Task: estimate the PBEsol on r2SCAN+rVV10 geometries result for an isolated slab with 6 metal-atom layers built from bulk P21/c Hf0.5Zr0.5O2 in the (001) orientation (Hf–Zr plane-alternated film, 2×1 periodicity, bare, 2 In_Hf and 1 V_O per cell of area 53 Å², dopants in the second cation layer on the lower-vacuum-level side of the undoped film) (remark: the same calculation in r2SCAN+rVV10 missed its lab check; includes a lasting rearrangement of the host).
Answer: E_seg(In) vs. slab center, negative means segregation is favored -0.212 eV per In

Q: What does r2SCAN+rVV10 give for an isolated slab with 6 metal-atom layers built from bulk P21/c HfO2 in the (001) orientation (2×1 cell, bare, 2 In_Hf + 1 V_O per 53 Å² cell, dopants in the second cation layer) (remark: this method missed its lab check)?
A: The E_seg(In) vs. slab center, negative means segregation is favored is -0.131 eV per In.